Calculated properties

1. RuTe2Th3(001) surface [C2/m]: r2SCAN vacuum work function 4.38 eV
2. Ag2CdGeSSe3 [Cm]: HSE06+D3 computed E_g 1.12 eV
3. TiW3 [Fm-3m]: PBEsol theoretical density 16.05 g/cm3, ΔE vs. competing phases 24 meV/atom, density of states at the Fermi level 0.79 per eV per atom
4. Nb6AuSb [Pm-3], (221) surface: r2SCAN E_surf 2.08 J/m^2
5. InGa2As3 [Cc], (33-1) surface: r2SCAN E_surf 0.66 J/m^2
6. Ni9Ti2Zr(01-12) surface [R-3m], spin polarization neglected: r2SCAN E_surf 2.48 J/m^2
7. vanadium dioxide(100) surface [C2]: r2SCAN E_surf 0.82 J/m^2
8. CaTm2O4 [Cmcm]: HSE06 (remark: 4f levels left out) computed E_g 4.86 eV
9. CdCu2PbS3Se [Cm]: r2SCAN ΔE_f -0.42 eV atom⁻¹
10. Ag2Pt3Sr [P6/mmm]: r2SCAN theoretical density 12.60 g/cm3, ΔE vs. competing phases 54 meV/atom, cohesive energy per atom 4.56 eV atom⁻¹, density of states at the Fermi level 0.31 per eV per atom
11. chalcopyrite BeGeP2(110) surface: r2SCAN (remark: on (110), nearest to Ge and P) E_a(H2(g) dissociative adsorption, r2SCAN) 0.325 eV, E_TS for H2 dissociation in r2SCAN 0.33 eV
12. Ba2BiIrO6 [R-3]: r2SCAN ΔE_f -1.91 eV atom⁻¹